DFT results

| formula | symmetry | case | functional | formation enthalpy [eV/atom] | lab value |
|---|---|---|---|---|---|
| LaCu$_{2}$CmO$_{4}$ | R$\bar{3}$m | - | r2SCAN+U | -2.49 | - |
| TlBiO$_{2}$ | C2/c | - | r2SCAN | -1.05 | - |
| Li3Sc3Mo4S14 | P1 | - | r2SCAN | -1.43 | - |
| Tl$_{2}$Pd$_{2}$O$_{5}$ | P4$_{2}$/mmc | - | r2SCAN | -0.64 | - |
| Nb2VMo2ReAl2 | C2 | - | r2SCAN | -0.30 | - |
| PbThMo10Re2Se6S10 | P-1 | - | r2SCAN | -0.86 | - |
| Sc$_{3}$TeSe | P2$_{1}$/m | - | r2SCAN | -1.21 | - |
| LaZn10Al2 | Fmmm | - | r2SCAN | -0.20 | - |
| gallium(III) antimonide | Pbcm | - | r2SCAN+rVV10 | 0.01 | GaSb (F-43m): formation enthalpy -0.217 eV/atom (298 K) |
| HfOBr$_{2}$ | Imm2 | - | r2SCAN | -2.27 | - |
| AlZr$_{6}$N$_{8}$ | Fm$\bar{3}$m | - | r2SCAN | -1.78 | - |
| Li$_{12}$B$_{2}$P$_{3}$O$_{4}$(PO$_{4}$)$_{3}$ | P2$_{1}$ | - | r2SCAN+rVV10 | -2.29 | - |
| Zn$_{7}$O$_{6}$S | C2 | - | r2SCAN | -1.50 | - |
| MgHf$_{6}$N$_{8}$ | Fm$\bar{3}$m | - | r2SCAN | -1.78 | - |
| Cs2Rb4O | I4/mmm | - | r2SCAN | -0.46 | - |
| PbNd3Sn3TaO14 | C2/c | - | r2SCAN | -2.71 | - |
| MgTa$_{2}$Se$_{4}$ | Pnnm | - | r2SCAN | -1.04 | - |
| Ti$_{4}$Ta$_{5}$O | Immm | - | r2SCAN | -0.54 | - |
| Y$_{5}$C$_{3}$ | R$\bar{3}$m | - | r2SCAN | -0.42 | - |
| CaTi$_{2}$NbIn$_{2}$ | P4/mmm | - | PBEsol | -0.26 | - |
| CoPtP$_{3}$S | P2$_{1}$ | spin polarization neglected | r2SCAN | -0.63 | - |
| Ba$_{2}$CuTe$_{4}$ | P$\bar{4}$m2 | - | r2SCAN | -1.22 | - |
| LiBSe$_{2}$ | P$\bar{4}$m2 | - | r2SCAN+rVV10 | -0.54 | - |
| ReB | P$\bar{6}$m2 | - | r2SCAN | -0.32 | - |
| PtGa$_{4}$ | Im$\bar{3}$m | - | revTPSS | -0.06 | - |
| Sm$_{2}$Hg$_{2}$W$_{3}$O$_{12}$(SeO$_{4}$) | P1 | - | r2SCAN+rVV10 | -2.19 | - |
| VW$_{4}$Mo$_{4}$ | Fmmm | - | r2SCAN | -0.05 | - |
| ZnCoS$_{2}$ | Pmc2$_{1}$ | - | r2SCAN+rVV10 | -0.71 | - |
| tin monoarsenide | C2/m | - | r2SCAN+rVV10 | -0.08 | - |
| stishovite (silicon dioxide) | P4$_{2}$/mnm | - | r2SCAN+U | -2.98 | formation enthalpy -3.0207 eV/atom (stishovite, 298 K) |
| ScMg3P3 | R3m | - | HSE06 | -0.88 | - |
| Pd$_{3}$SnO$_{8}$ | P2/m | - | r2SCAN | -0.77 | - |